Calculated properties

YNiPt2 [No. 123] by DFT (r2SCAN) (remark: metallic, and in good metals electrons carry most of the heat) -> bulk-to-shear modulus ratio 2.22, longitudinal acoustic velocity 4.41 km/s, shear wave velocity 2.34 km/s, Debye velocity 2.61 km/s, characteristic Debye temperature Θ 307 K, κ_L,min 0.79 W/m-K